First-principles data

r²SCAN+U+rVV10 gives NiMn2Cl6 (C2/m) a volume of 21.9 Å³/atom.
r²SCAN+rVV10 gives CrAlS3 (Cmc21) a bulk modulus of 46 GPa.
DFT (r2SCAN) predicts that Au2GaBi (C2/m) has an electrons per atom (filled shells, Au 5d) of 9.6, a band centre from the Fermi level (filled shells, Au 5d) of -4.84 eV, an electrons per atom (filled shells, Ga 4s) of 1.5, a band centre from the Fermi level (filled shells, Ga 4s) of -6.25 eV, an electrons per atom (filled shells, Ga 4p) of 2.1 and a band centre from the Fermi level (filled shells, Ga 4p) of -3.98 eV.
DFT (r2SCAN) gives VNb3Se6 (P6322) a shear modulus of 62.3 GPa, a Young's modulus of 149 GPa, a Poisson ratio of 0.19, a density of 6.56 g/cm³, a hydrostatic bulk modulus of 80.3 GPa and a universal anisotropy index of 0.08.
DFT (r2SCAN) predicts that Cr2CoSe3S (Cm) has a bulk over shear modulus of 1.56, a longitudinal sound speed of 4.75 km/s, a transverse sound speed of 2.79 km/s, a mean sound speed of 3.10 km/s, a Debye temperature of 350 K and a minimum lattice thermal conductivity of 0.83 W/(m K).
r²SCAN+rVV10 gives AgK2PSe4 (Fddd) a volume of 28.7 Å³/atom.
r²SCAN+rVV10 gives MgCu2Cs2Br6 (C2/m) a nearest neighbours (Cu–Br) of 2.35 Å, a nearest neighbours (Mg–Br) of 2.67 Å and a nearest neighbours (Cs–Cu) of 3.60 Å.
DFT (r2SCAN) predicts that AgPd3B (Pm-3m) has a unscreened plasma energy of free electrons of 2.94 eV, a lowest plasmon of 23.00 eV, a plasmonic quality −ε1/ε2 at 633 nm of 0.27, a sunlight absorbed by an opaque piece of 38 %, a daylight through a 10 nm film of 21 % and a mean interband ε2 from 800 to 2500 nm of 41.